First-principles data

Crystal; Symmetry; System; Functional; Remark; Result
InP(111)A-2×2, otherwise clean; -; "reaction H2(g) + Cl* → H* + HCl(g) (exchange with a surface group; the molecule's H atom bonds to the surface group's Cl atom, and the rest of the molecule stays on the surface) at a surface In atom, neighbouring P atom carrying H, lateral cell area 1.80 nm²"; rev-vdW-DF2//r2SCAN+rVV10; "not checked against measurements; that state lies past the path's highest saddle"; energy of adsorption before reaction, with negative values for bound states -0.08 eV
2H-aluminium nitride; -; substitutional Co on the Al site (Co(Al)), net spin moment: 4 μB for charge 0, 3 μB for charge -1; HISS; such values missed their lab check; "0 K emission peak width (FWHM) for capture of a CBM electron by the 0 charge state 0.60 eV; 0 K emission peak width (FWHM) for capture of a VBM hole by the -1 charge state 0.59 eV"
clean (111) surface of rhodium; -; C atom (bonded to 2 H, N and C) of intact adsorbed HNEtMe, adsorbate coverage of 1.01 per nm²; RPBE ΔSCF on r2SCAN+rVV10 geometries; its lab check passed, but had no case like this; C 1s binding energy (referenced to the Fermi level, calibrated to one measured line) 285.68 eV
polar tetragonal (P4mm) PbTiO₃(001) slab between the (001) faces of two short-circuited platinum electrodes; -; 17 cation planes, TiO₂-terminated, fcc Pt strained to the film, abrupt single-domain model, Al in place of all the outermost cations at the top interface, polarized toward the top interface; LDA on r2SCAN+rVV10 geometries; "the same calculation in HSE06 missed its lab check; carriers spilled into the film in r2SCAN+rVV10, so barriers and fields reflect a pinned band edge, not the interface"; "electron Schottky barrier height with polarization pointing away from the interface 0.56 eV; electron barrier Φe at the interface with positive bound polarization charge -0.17 eV; hole SBH at the interface on the tail side of the polarization vector 1.05 eV; φBp at the interface where P points from the film into the electrode 1.77 eV"
amorphous In2O3; -; "metal with a share of the trapped electrons at interstitial H (charge -1; with two electrons trapped on metals)"; r2SCAN meta-GGA; "such values missed their lab check, which had only other elements; a learned potential made the glass; most sites may ionize in a larger cell; some sites aren't minima in HSE06; most sites include a lasting rearrangement of the glass; most sites are probably less stable than at charge +1"; "mean magnitude of the ¹¹⁵In quadrupolar coupling constant C_Q over 63 sites where that atom is In 227 MHz; ¹¹⁵In C_Q magnitude (min. of 63 In sites) 63 MHz; upper end of the range of ¹¹⁵In C_Q magnitudes at 63 indium sites 440 MHz; site-to-site variation in the absolute ¹¹⁵In quadrupole coupling constant C_Q (1σ, 63 indium sites) 80 MHz; mean absolute nuclear quadrupole coupling constant C_Q of indium-115 across the 10 sites with 3 bonded oxygen neighbours 307 MHz; mean absolute nuclear quadrupole coupling constant C_Q of indium-115 across the 41 sites with 4 bonded oxygen neighbours 220 MHz"
w-Al₀.₈₆Sc₀.₁₄N(0001) capacitor (Rh(111) electrodes, shorted, V = 0); -; thickness 8 cation planes, ordered alloy with the minority cation in zigzag chains, fcc Rh at the film's in-plane lattice, abrupt-interface single-domain model, at the interface carrying the positive bound charge (P pointing toward it); r2SCAN+rVV10; not checked against measurements; "density of atomic contacts across the interface between film-side Sc and electrode-side Rh 8.2 per nm²; d_min(Sc_film–Rh_electrode) 2.54 Å; mean contact distance between the film's scandium and the electrode's rhodium atoms 3.22 Å"
Os monomer on Ag(111); -; -; RPBE; the same calculation in r2SCAN+rVV10 missed its lab check on metal adatoms; adatom adsorption energy E_ads (gas-phase atom as zero, negative if bound) -2.142 eV
H/Ge(111) at 1 ML coverage (one H atop each surface Ge); -; band of the bend of GeH bonded to three Ge (10 modes per cell) at the reacting site before the step Ge-H* + SiMe3(NMe2) → Ge-SiMe3* + HNMe2, supercell cross-section 1.2 nm²; GGA-PBEsol; not checked against measurements; absolute IR intensity A per cell (E-field perpendicular to the surface) 0.0 km/mol
4H-carborundum; -; substitutional Ru on the Si site (Ru(Si)), 4H polytype, charge +1, spin 1/2, on the hexagonal site of Si, about C1 symmetry, nucleus: Si with 4 C at 1.88 to 1.91 Å, 3.1 Å from the atom with the most spin; HSE06 hybrid DFT; "sensitive to the k-mesh; the isotropic part lacks core polarization"; "²⁹Si principal hyperfine coupling constant (smallest in magnitude) -24.0 MHz; ²⁹Si principal hyperfine coupling constant (intermediate in magnitude) -24.2 MHz; ²⁹Si A-tensor eigenvalue of greatest magnitude -36.7 MHz"
cubic ordered In₀.₂₅Al₀.₇₅As; P4̄3m, No. 215; N interstitial defect (Nᵢ), alloy with ordered site occupancies; HSE06 hybrid DFT; "a lower state may be missing; this method missed its lab check"; "highest stable charge state 1 e; minimum stable charge q_min -3 e"
inward diffusion of O at the C49-TiSi₂(021) surface terminated by Si; -; axes a < c < b, the most weakly bound atom of an adsorbed layer of 9.8 O atoms/nm² (8 per cell), with the others left on the surface, from its most stable site up to 2.37 Å deep to that 2.37 to 4.73 Å deep; rev-vdW-DF2; "not checked against measurements; the real surface would probably be partly covered by its own adatoms; the layer reconstructs the surface, and other reconstructions may be lower; a whole plane shifted sideways, so it may depend on the slab's size; metastable, as a structure with another adatom moved lies over 1 eV lower"; "effective barrier for the overall process, ZPE not included 1.64 eV; barrier zero-point correction ΔZPE -0.03 eV; pre-exponential factor at 300 °C 8.3e+12 s⁻¹"
α-cristobalite SiO2(101) with 4.9 single silanols per nm²; -; band of the antisymmetric Si-O stretch of O bonded to two Si (2 modes per cell) at the reacting site after the step O-H* + SiPh(OMe)3 → O-SiPh(OMe)2* + MeOH, 1.6 nm² cell; GGA-PBEsol; "such values missed their lab check in r2SCAN+rVV10; another conformer than in r2SCAN+rVV10; the product may have lower forms"; harmonic vibrational frequency (intensity-weighted average) 1130 cm⁻¹
HfF₄ (1̄11) surface; -; reaction Hf* + 4 F* + 3 H(Me2amd)(g) → Hf vacancy + HfF(Me2amd)3(g) + 3 HF(g) (Me2amd = N,N'-dimethylacetamidinate) at a top Hf atom (originally bonded to 6 F), 1.78 nm^2 surface supercell; r2SCAN+rVV10; this method missed its lab check on which materials etch; overall reaction energy, normalized per atom removed 4.20 eV
monoclinic ZrO2; P21/c; Nb on Zr's site next to Sr on Zr's site, charge -2, spin 1/2, about C1 symmetry, nucleus: Zr with 7 O at 1.99 to 2.31 Å, 3.92 Å from the atom with the most spin; HSE06 hybrid DFT; "hardly checked against measurements for such a metal; the isotropic part is numerically unsure by about 3 MHz; the isotropic part lacks core polarization"; ⁹¹Zr Fermi contact term A_iso 3.77 MHz
gas-phase reaction of SiH(N(CH₃)₂)3 and GeH₄ yielding SiH₂(N(CH₃)₂)2 and GeH₃N(CH₃)₂; -; -; PW6B95-D3(BJ)//ωB97X-D3(BJ); not checked against measurements; enthalpy change of the reaction at 298 K 72.3 kJ mol⁻¹
wurtzite GaN; P63mc; In on Ga's site next to Si on Ga's site, charge +1, C1 symmetry, local vibrational mode: the 6th highest of 7, in a phonon gap; r2SCAN meta-GGA; -; tilt of the defect Si atom's oscillation direction away from the c-axis 89 °